First-principles data

gas-phase ion-pair formation e⁻ + AuMe(NH3) → AuMe⁻ + NH3⁺ + e⁻
functional: r2SCAN-D4//ωB97X-D3(BJ)
remark: not checked against measurements
Eth (thermochemical, 0 K): 10.53 eV

pristine (100) surface of TiN, (2,4-dimethylpentadienyl)(ethylcyclopentadienyl)ruthenium adsorbed on a full inhibitor layer of butylphosphonic acid (bound by BuPO3H2 → PC4H10O3* + ½ H2; 5.6 per nm²), surface cell area 1.78 nm²
functional: transition-state theory on optB88-vdW//r2SCAN+rVV10
remark: not checked against measurements; its electronic state is in doubt; with estimated vibrations
base-10 logarithm of the rate constant for desorption of the intact molecule in s⁻¹ at 150 °C: 12.9

Pca2₁ ZrO2 with 3.12% Sc on cation sites and 1.56% F on anion sites, no applied stress, one quasirandom Zr31ScO63F supercell, lowest-energy route found for polarity inversion of 32 f.u., path unconstrained
functional: r2SCAN+rVV10
remark: not checked against measurements; its saddle is one of uniform reversal
energy barrier to polarisation reversal, ΔEb: 43.9 meV per formula unit

non-polar orthorhombic (Pbcn) HfO2 with Cd on 3.12% of the cation sites and compensating vacancies on 1.56% of the O sites, stress-free, one quasi-random Hf31CdO63 cell
functional: r2SCAN
remark: not checked against measurements
computed band gap (counting any defect levels): 3.63 eV

3C-carborundum, substitutional Na impurity at the Si site (Na_Si)
functional: r2SCAN with HSE06 band edges
ZPL position for hole capture by a center of charge -1: 1.81 eV
E_rel (h⁺ capture at q = -1): 0.32 eV
average phonon energy for hole capture in charge state -1: 74 meV
Huang–Rhys factor (lower bound) for hole capture in the -1 charge state: 4.3
classical barrier ΔEb for non-radiative hole capture in the -1 charge state: 1.72 eV
emission linewidth at room temperature for hole capture by the -1 charge state: 0.38 eV

wurtzite zinc monoxide (P63mc), substitutional N impurity at the O site (N_O), spin state with total moment 2 μB for defect charge +1 and 1 μB for defect charge 0
functional: HISS
remark: one charge is never the lowest (negative U)
total mass-weighted distortion ΔQ (+1/0): 3.44 amu^½ Å
largest single-atom relaxation between charge states +1 and 0: 0.25 Å

substitutional Sn impurity at a lattice site 4.6 Å beneath the (111) surface of Pt
functional: rev-vdW-DF2
h_Sn above the clean-surface top atomic plane: -4.52 Å
displacement Δr of Sn from its nominal lattice site: 0.06 Å
d_min(Sn–Pt): 2.79 Å
partial charge on Sn from Bader analysis: 1.20 e
maximum displacement of the host atoms: 0.08 Å

gas-phase dissociation La(vinyl)Cl2 → LaCl2 + C2H3
functional: r2SCAN-D4//ωB97X-D3(BJ)
remark: not checked against measurements
bond dissociation energy (BDE) at 0 K: 3.20 eV

Bi3Ba4 (I-43d), DFT-r2SCAN optimised crystal structure
functional: HSE06 + Boltzmann transport with a constant relaxation time
remark: the same calculation in r2SCAN missed its lab check on Hall coefficients for a constant mean free path; without dispersion, so weakly bound layers or chains may lie too far apart
weak-field ordinary Hall coefficient at 295 K: 48.9 ×10⁻¹⁰ m³/C

rutile TiO2 with 2 Al for Ti and 1 O vacancy in 8 formula units, lowest arrangement found, (110) film strained 50% of the way to the lattice of IrO2, space group Cm, the ideal rutile cell's axes a ≤ b
functional: LDA
remark: the same calculation in r2SCAN+rVV10 missed its lab check; r2SCAN+rVV10 missed a lab check of how strain shifts anatase's soft mode; undoped rutile TiO2 comes out much too soft
soft-mode frequency (E ∥ a): 259 1/cm
soft phonon frequency for polarization along b: 259 1/cm
soft-mode wavenumber along c: 119 1/cm
fractional soft-mode contribution to ε_ion along a: 0.21
fraction of the b-axis ionic permittivity due to the soft mode: 0.21
fractional soft-mode contribution to ε_ion along c: 0.71

amorphous In-Ga oxide (In:Ga = 3:1), In atom (bonded to 6 O; 3.69 Å from the defect) at an O vacancy holding two H (charge +2; as one H on metal and a hydroxyl; the missing O was bonded to 3 In; nearest metals In at 1.8 Å, In at 2.2 Å, In at 2.3 Å, In at 3.7 Å and In at 3.7 Å)
functional: HSE06 on r2SCAN geometries
remark: such values missed their lab check, which had only other elements; a learned potential made the glass
quadrupole coupling constant C_Q of ¹¹⁵In: -267 MHz

amorphous HfO2 with 6.7×10¹⁴ OH/cm², reaction Mo(C6H6)2 → Mo(C6H6)* + C6H6, surface cell area 1.19 nm²
functional: HSE06-D3(BJ)//r2SCAN+rVV10
remark: not checked against measurements; a structure isn't fully relaxed; its electronic state is in doubt; one patch of a glass that a learned potential made
energy of the separated products relative to the separated reactants: 0.68 eV

wurtzite AlN alloyed with Ca and Ta at 16.7% and 8.33% of the cation sites, respectively, no applied stress, one quasirandom Al36Ca8Ta4N48 supercell, lowest-energy route found for polarity inversion of 48 f.u., path unconstrained
functional: r2SCAN+rVV10
V/N_cation at the transition state: 23.66 Å3
axial ratio c/a at the transition state: 1.597
computed band gap (at the transition state): 2.29 eV

zinc-blende Si0.5Ge0.5 (F-43m), Ge vacancy paired with a Si vacancy (V_Ge–V_Si), an ordered alloy, charge -1, spin 1/2, about C1 symmetry, nucleus: Ge with 3 Si at 2.41 to 2.49 Å, 3.61 Å from the atom with the most spin
functional: DD-PBE0 on HSE06 geometries
remark: the ground state is unsure; sensitive to the k-mesh; rough, as it's sensitive to the k-mesh; the isotropic part lacks core polarization
⁷³Ge Fermi contact hyperfine interaction: -155 MHz
⁷³Ge anisotropic hf coupling A_aniso (A∥ = A_iso + 2A_aniso): -7.11 MHz

amorphous Si3N4 surface with 4.3 NH2 nm⁻² and 4.3 NH nm⁻², reaction N-H* + MoCl5 → N-MoCl4* + HCl at a full inhibitor layer of benzoic acid (bound by PhCOOH + NH2* → C7H5O2* + NH3; 4.3 per nm²), 10 Pa gas pressure, 1.16 nm² cell
functional: transition-state theory on r2SCAN+rVV10
remark: not checked against measurements; a higher saddle may lie on the way; an unconfirmed saddle; its edge-sharing tetrahedra may be unusually reactive; one patch of a glass that a learned potential made; the by-product is still bonded; the slab has a lower form; with estimated vibrations
log10 of the rate constant of the reverse reaction in s⁻¹ at 400 °C: 10.3

gas-phase dissociation SiMe(OEt)3⁺ → SiMe(OEt)2 + OEt⁺ (rearranged)
functional: ωB97M-V//ωB97X-D3(BJ)
remark: not checked against measurements
dissociation energy at 0 K: 2.29 eV